Computed values

When BaMg₄Si₃ (P4/mmm) is calculated with r2SCAN meta-GGA, the u_rms,∥c(Ba, 298 K) is 0.099 Å, the rms displacement of Ba perpendicular to c at 298 K is 0.088 Å, the u_rms,∥c(Mg, 298 K) is 0.094 Å, the rms displacement of Mg perpendicular to c at 298 K is 0.098 Å, the u_rms,∥c(Si, 298 K) is 0.082 Å and the rms displacement of Si perpendicular to c at 298 K is 0.087 Å.
We ran r2SCAN+U on La₂CoHfO₆ (P2₁/c) and found that its rms displacement of Hf along the a axis at 298 K is 0.061 Å, its RMS atomic displacement (Hf, b axis, 298 K) is 0.062 Å, its u_rms,∥c(Hf, 298 K) is 0.061 Å, its rms displacement of O along the a axis at 298 K is 0.084 Å, its RMS atomic displacement (O, b axis, 298 K) is 0.087 Å and its u_rms,∥c(O, 298 K) is 0.086 Å.
We ran r2SCAN meta-GGA on Ba₃AlO₄ (Pnma) and found that its rms displacement of O along the a axis at 298 K is 0.113 Å, its RMS atomic displacement (O, b axis, 298 K) is 0.107 Å and its u_rms,∥c(O, 298 K) is 0.115 Å.
We ran r2SCAN+rVV10 on PrOBr (P4/nmm) and found that its u_rms,∥c(Pr, 298 K) is 0.092 Å, its rms displacement of Pr perpendicular to c at 298 K is 0.070 Å, its u_rms,∥c(O, 298 K) is 0.101 Å, its rms displacement of O perpendicular to c at 298 K is 0.075 Å, its u_rms,∥c(Br, 298 K) is 0.103 Å and its rms displacement of Br perpendicular to c at 298 K is 0.104 Å.
When Cs₃BAs₂ (C2/c) is calculated with r2SCAN+rVV10, the rms displacement of Cs along the a axis at 298 K is 0.194 Å, the RMS atomic displacement (Cs, b axis, 298 K) is 0.172 Å, the u_rms,∥c(Cs, 298 K) is 0.184 Å, the rms displacement of B along the a axis at 298 K is 0.144 Å, the RMS atomic displacement (B, b axis, 298 K) is 0.148 Å and the u_rms,∥c(B, 298 K) is 0.142 Å.
When Na2LiAlP2 (Cmce) is calculated with r2SCAN meta-GGA, the rms displacement of Na along the a axis at 298 K is 0.146 Å, the RMS atomic displacement (Na, b axis, 298 K) is 0.122 Å, the u_rms,∥c(Na, 298 K) is 0.144 Å, the rms displacement of Li along the a axis at 298 K is 0.110 Å, the RMS atomic displacement (Li, b axis, 298 K) is 0.127 Å and the u_rms,∥c(Li, 298 K) is 0.110 Å.
We ran r2SCAN meta-GGA on SrP8N14 (Cmcm) and found that its rms displacement of Sr along the a axis at 298 K is 0.096 Å, its RMS atomic displacement (Sr, b axis, 298 K) is 0.089 Å, its u_rms,∥c(Sr, 298 K) is 0.084 Å, its rms displacement of P along the a axis at 298 K is 0.054 Å, its RMS atomic displacement (P, b axis, 298 K) is 0.054 Å and its u_rms,∥c(P, 298 K) is 0.056 Å.
We ran r2SCAN meta-GGA on ScNiSi (Pnma) and found that its rms displacement of Si along the a axis at 298 K is 0.079 Å, its RMS atomic displacement (Si, b axis, 298 K) is 0.066 Å and its u_rms,∥c(Si, 298 K) is 0.072 Å.
We ran r2SCAN meta-GGA on CsCuO2 (Cmcm) and found that its rms displacement of O along the a axis at 298 K is 0.199 Å, its RMS atomic displacement (O, b axis, 298 K) is 0.124 Å and its u_rms,∥c(O, 298 K) is 0.096 Å.
When Ba₂Bi₂O₂Te₃ (C2/m) is calculated with r2SCAN+rVV10, the rms displacement of O along the a axis at 298 K is 0.114 Å, the RMS atomic displacement (O, b axis, 298 K) is 0.111 Å, the u_rms,∥c(O, 298 K) is 0.103 Å, the rms displacement of Te along the a axis at 298 K is 0.116 Å, the RMS atomic displacement (Te, b axis, 298 K) is 0.106 Å and the u_rms,∥c(Te, 298 K) is 0.134 Å.
We ran r2SCAN meta-GGA on Cu₂HgSnS₄ (I4̄2m) and found that its u_rms,∥c(S, 298 K) is 0.105 Å and its rms displacement of S perpendicular to c at 298 K is 0.104 Å.
When Ca₄Mn₂O₇ (Cmce) is calculated with r2SCAN+U, the rms displacement of Ca along the a axis at 298 K is 0.069 Å, the RMS atomic displacement (Ca, b axis, 298 K) is 0.104 Å, the u_rms,∥c(Ca, 298 K) is 0.086 Å, the rms displacement of Mn along the a axis at 298 K is 0.061 Å, the RMS atomic displacement (Mn, b axis, 298 K) is 0.064 Å and the u_rms,∥c(Mn, 298 K) is 0.065 Å.
When YbPdGa₂ (Cmcm) is calculated with r2SCAN meta-GGA, the rms displacement of Yb along the a axis at 298 K is 0.092 Å, the RMS atomic displacement (Yb, b axis, 298 K) is 0.090 Å, the u_rms,∥c(Yb, 298 K) is 0.105 Å, the rms displacement of Pd along the a axis at 298 K is 0.085 Å, the RMS atomic displacement (Pd, b axis, 298 K) is 0.087 Å and the u_rms,∥c(Pd, 298 K) is 0.109 Å.
We ran r2SCAN+rVV10 on tristrontium dibismuthide (R3̄) and found that its u_rms,∥c(Sr, 298 K) is 0.132 Å, its rms displacement of Sr perpendicular to c at 298 K is 0.118 Å, its u_rms,∥c(Bi, 298 K) is 0.117 Å and its rms displacement of Bi perpendicular to c at 298 K is 0.108 Å.
When CdZnSn₂Sb₄ (I4̄) is calculated with r2SCAN+rVV10, the u_rms,∥c(Sb, 298 K) is 0.118 Å and the rms displacement of Sb perpendicular to c at 298 K is 0.117 Å.
When lead zirconate titanate 50/50 (P4mm) is calculated with r2SCAN meta-GGA, the u_rms,∥c(Pb, 298 K) is 0.088 Å, the rms displacement of Pb perpendicular to c at 298 K is 0.125 Å, the u_rms,∥c(Zr, 298 K) is 0.070 Å, the rms displacement of Zr perpendicular to c at 298 K is 0.063 Å, the u_rms,∥c(Ti, 298 K) is 0.081 Å and the rms displacement of Ti perpendicular to c at 298 K is 0.067 Å.
When distrontium stannate (Pbam) is calculated with r2SCAN meta-GGA, the rms displacement of Sr along the a axis at 298 K is 0.072 Å, the RMS atomic displacement (Sr, b axis, 298 K) is 0.085 Å, the u_rms,∥c(Sr, 298 K) is 0.070 Å, the rms displacement of Sn along the a axis at 298 K is 0.067 Å, the RMS atomic displacement (Sn, b axis, 298 K) is 0.060 Å and the u_rms,∥c(Sn, 298 K) is 0.061 Å.
We ran r2SCAN meta-GGA on Pt2NiGe (Fmmm) and found that its rms displacement of Ge along the a axis at 298 K is 0.083 Å, its RMS atomic displacement (Ge, b axis, 298 K) is 0.086 Å and its u_rms,∥c(Ge, 298 K) is 0.077 Å.
When Ba₂HfVO₆ (I4/mmm) is calculated with r2SCAN+U, the u_rms,∥c(O, 298 K) is 0.078 Å and the rms displacement of O perpendicular to c at 298 K is 0.078 Å.
We ran r2SCAN+U on CoTi(PO₄)₂ (P1̄) and found that its rms displacement of Co along the a axis at 298 K is 0.086 Å, its RMS atomic displacement (Co, b axis, 298 K) is 0.093 Å, its u_rms,∥c(Co, 298 K) is 0.089 Å, its rms displacement of Ti along the a axis at 298 K is 0.071 Å, its RMS atomic displacement (Ti, b axis, 298 K) is 0.066 Å and its u_rms,∥c(Ti, 298 K) is 0.077 Å.
When AgMgNiF₆ (C2/c) is calculated with r2SCAN+U, the rms displacement of Ni along the a axis at 298 K is 0.082 Å, the RMS atomic displacement (Ni, b axis, 298 K) is 0.086 Å, the u_rms,∥c(Ni, 298 K) is 0.099 Å, the rms displacement of F along the a axis at 298 K is 0.108 Å, the RMS atomic displacement (F, b axis, 298 K) is 0.110 Å and the u_rms,∥c(F, 298 K) is 0.119 Å.
We ran r2SCAN+U on manganese orthoarsenate (P2₁/c) and found that its rms displacement of O along the a axis at 298 K is 0.106 Å, its RMS atomic displacement (O, b axis, 298 K) is 0.106 Å and its u_rms,∥c(O, 298 K) is 0.105 Å.
We ran r2SCAN+U on Tb₂Co(SO₄)₂(TeO₃)₂ (P1̄) and found that its rms displacement of Te along the a axis at 298 K is 0.078 Å, its RMS atomic displacement (Te, b axis, 298 K) is 0.086 Å, its u_rms,∥c(Te, 298 K) is 0.081 Å, its rms displacement of S along the a axis at 298 K is 0.093 Å, its RMS atomic displacement (S, b axis, 298 K) is 0.079 Å and its u_rms,∥c(S, 298 K) is 0.078 Å.
We ran r2SCAN+rVV10 on Sr₄AsPBr₂ (P2/m) and found that its rms displacement of P along the a axis at 298 K is 0.095 Å, its RMS atomic displacement (P, b axis, 298 K) is 0.095 Å, its u_rms,∥c(P, 298 K) is 0.113 Å, its rms displacement of Br along the a axis at 298 K is 0.141 Å, its RMS atomic displacement (Br, b axis, 298 K) is 0.139 Å and its u_rms,∥c(Br, 298 K) is 0.122 Å.